## CaZn4Ge3 (space group P4/mmm), neutral O interstitial, 32-atom cell, from the pure elements
DFT-LDA results
remark: doubtful: it includes the strain energy of another functional's geometry
formation energy E_f: -1.06 eV

## Mo2ReTe8V (space group Imm2), neutral molybdenum interstitial, 24-atom cell, μi = μi(pure element)
SevenNet-l3i5 (machine-learned potential) results
remark: doubtful: it includes the strain energy of another functional's geometry
formation energy E_f: 0.51 eV

## Cd4SeTe4Zn (space group Cm), neutral vacancy on the tellurium sublattice (site 2 of 4), 30-atom cell, μi = μi(pure element)
r2SCAN meta-GGA results
formation energy E_f: 2.84 eV

## Nb4Ru (space group P-1), neutral vacancy on the niobium sublattice (next to 12 Nb and 2 Ru), supercell size: 35 atoms, chemical potential limit: Ru-rich
HSE06 hybrid DFT results
remark: doubtful: it includes the strain energy of another functional's geometry
formation energy E_f: 3.48 eV

## Y3Rh2AgIn3 (space group P31m), neutral Y-on-Rh antisite, 27-atom cell, from the pure elements
SevenNet-0 (machine-learned potential) results
formation energy E_f: 1.74 eV

## RhPdCu6 (space group P4/mmm), neutral Rh-on-Cu antisite (next to 8 Cu, 2 Pd and 2 Rh), 32-atom cell, from the pure elements
OFR2 results
remark: doubtful: it includes the strain energy of another functional's geometry
formation energy E_f: 0.37 eV

## Ga5In3Sb8 (space group P-4m2), neutral vacancy on the indium sublattice (site 1 of 2), 32-atom cell, μi = μi(pure element)
SevenNet-0 (machine-learned potential) results
formation energy E_f: 1.16 eV

## Nb3Ru (space group Pm-3n), neutral vacancy on the niobium sublattice, supercell size: 32 atoms, chemical potential limit: Ru-rich
r2SCAN meta-GGA results
formation energy E_f: 3.09 eV

## Hf2Rh6C (space group Fm-3m), neutral C vacancy, 36-atom cell, from the pure elements
mBEEF results
remark: doubtful: it includes the strain energy of another functional's geometry
formation energy E_f: 0.12 eV

## Ga5Rh2 (space group P-1), neutral gallium-on-rhodium antisite defect, supercell size: 28 atoms, chemical potential limit: Rh-rich
GGA-PBEsol results
formation energy E_f: 3.32 eV

## CoNi5Pt6 (space group P4/mmm), neutral vacancy on the platinum sublattice (next to 2 Co, 6 Ni and 4 Pt), 48-atom cell, μi = μi(pure element)
GGA-PBEsol results
formation energy E_f: 1.98 eV

## ZrRu2Sn (space group P4/mmm), neutral Zr-on-Ru antisite, 32-atom cell, from the pure elements
MACE-MPA-0 (machine-learned potential) results
formation energy E_f: 1.27 eV

## Ag8ScZn4 (space group C2/m), neutral zinc-on-silver antisite defect (14-fold site), 26-atom cell, μi = μi(pure element)
GGA-PBEsol results
formation energy E_f: 0.00 eV

## Ga3AlAs2Sb2 (space group Pm), neutral As-on-Sb antisite (next to 4 Ga), 32-atom cell, from the pure elements
r2SCAN meta-GGA results
formation energy E_f: -0.51 eV

## AuCuIn4 (space group P4/mmm), neutral Au vacancy, 24-atom cell, from the pure elements
DFT-LDA results
remark: doubtful: it includes the strain energy of another functional's geometry
formation energy E_f: 1.25 eV

## Ag3In2La (space group P63/mmc), neutral vacancy on the lanthanum sublattice, 36-atom cell, μi = μi(pure element)
GGA-PBEsol results
remark: doubtful
formation energy E_f: 3.07 eV

## GaAl6P6As (space group R3m), neutral Al vacancy (site 3 of 6), 42-atom cell, from the pure elements
DFT-LDA results
remark: doubtful: it includes the strain energy of another functional's geometry
formation energy E_f: 5.26 eV

## As4BrKO6 (space group P6/mmm), neutral potassium interstitial, 36-atom cell, μi = μi(pure element)
GGA-PBEsol results
formation energy E_f: 0.78 eV

## SbZr2 (space group I4/mmm), neutral vacancy on the zirconium sublattice (8-fold site), supercell size: 30 atoms, chemical potential limit: Zr-rich
GAM results
remark: doubtful: it includes the strain energy of another functional's geometry
formation energy E_f: 1.95 eV

## tetragonal OPd (space group P42/mmc), neutral vacancy on the oxygen sublattice, supercell size: 32 atoms, chemical potential limit: O-rich
r2SCAN meta-GGA results
formation energy E_f: 2.60 eV

## Sn3Ge9Si2 (space group P1), neutral Ge vacancy (site 4 of 9), 28-atom cell, from the pure elements
TPSS results
remark: doubtful: it includes the strain energy of another functional's geometry
formation energy E_f: 1.56 eV

## Ga2GePd8 (space group Immm), neutral gallium-on-palladium antisite defect (next to 2 Ga, 2 Ge and 8 Pd), 33-atom cell, μi = μi(pure element)
r2SCAN meta-GGA results
formation energy E_f: -0.52 eV

## Ta3Nb3AsP5 (space group Cm), neutral P-on-Ta antisite (site 1 of 3), 36-atom cell, from the pure elements
MACE-MPA-0 (machine-learned potential) results
formation energy E_f: 2.95 eV

## Ge7Si (space group P-4m2), neutral Si interstitial, 32-atom cell, Si-rich
r2SCAN meta-GGA results
remark: doubtful
formation energy E_f: 4.46 eV